First-principles data

At the r2SCAN level, Gd2 In3 La1 in P4/mmm, tetragonal shows a bulk modulus of 53 GPa.
According to HSE06, tetragonal copper mercury iodide (uniaxially strained by +3% along [001], zero transverse strain) has a mean distance to the nearest neighbour of 2.683 Å, a shortest distance from I to its first shell of neighbours of 2.656 Å and a longest distance from I to its first shell of neighbours of 2.847 Å.
At the B3LYP+SOC level, As1 Cd2 Sb3 Sn2 in C2, monoclinic (+1.5% [100] uniaxial strain) shows a volume of 35 Å³/atom.
According to HSE06, Ga3In2Bi5 in I-4m2 has a formation energy of 0.0 eV/atom.
According to PBEsol, Au2HgGeS2Se2 in C2 (remark: without LO-TO splitting) has a highest zone-center phonon of 373 cm-1.
At the WC level, Al1 Ga2 Sb3 in P6_3mc, hexagonal shows a computed band gap of 0.2 eV.
According to r2SCAN, Ruddlesden-Popper Ba2ZrO4 in I4/mmm (-1.5% biaxial strain in the (001) plane) has a computed smallest direct gap of 3.915 eV.
At the PBEsol level, Br1 Co1 O6 Sr1 in P312, trigonal (lattice fixed to that of SrCoO6I) shows a computed smallest direct gap of 0.685 eV.